Computed values

r2SCAN on r2SCAN+rVV10 geometries gives the reaction Si-C + HCl → Si-Cl + H-C of one molecule with one Si-C bond in a-SiCN:H with 39 at.% H (modeled as Si₃₆N₂₂C₂₈H₅₄) (at one 1.89 Å bond picked for a low transition state and for a low product, with the attacked Si bonded to 1 H, 1 N and 2 C, and the leaving C to 1 H and 3 Si at angles of 90°, 110° and 146° to the bond) (remark: not checked against measurements; the glass is a bond-switching model) an energy of the molecule beside the bond before it reacts (relative to the free gas and the empty glass) of -0.22 eV.
r2SCAN+rVV10 predicts that an N atom (in a molecule with no bond to the surface; bonded to 3 C; accepting an H bond from O) of intact adsorbed NMe3 on (101) face of alpha-cristobalite SiO₂ carrying 4.9 hydroxyls per square nanometre as single silanols (adsorbate coverage of 0.61 per nm²) has a shortest bond length N-C of 1.46 Å, a longest bond length N-C of 1.47 Å, a hydrogen-bond length from H to its acceptor (accepted from O) of 1.54 Å and a height above the adsorbate-free surface's top heavy atom of 1.6 Å.
DD-r2SCAN predicts that interstitial B in 4H-SiC [P63mc] (in its lowest form at each charge) (remark: not checked against measurements) has a lowest principal value of the elastic dipole (positive if it expands the crystal) (charge +1, Fermi level at the valence band top) of 0.9 eV, a middle principal value of the elastic dipole (positive if it expands the crystal) (charge +1, Fermi level at the valence band top) of 0.9 eV and a highest principal value of the elastic dipole (positive if it expands the crystal) (charge +1, Fermi level at the valence band top) of 9.5 eV.
rev-vdW-DF2 gives the reaction Ti(CH3CH(CH3)OH)(CH3CH(CH3)O)N* → Ti(CH3CH(CH3)O)N* + CH3CH(CH3)OH* on N/Ti-terminated TiN(100) a Ti-O distance in the transition state (breaking bond) of 3.46 Å, a magnitude of the transition state's imaginary frequency (rigid slab) of 38 cm-1, a net Bader charge on the adsorbate in the transition state of -0.71 e and a zero-point correction to the forward barrier of -0.01 eV.